Calculated properties

Zn2SiO4 (P-3m1), N substituting for O (4-fold site), 6.25% N | optPBE-vdW | total spin moment per cell 0.999 Bohr magnetons | highest spin magnetic moment among all atomic sites 0.374 Bohr magnetons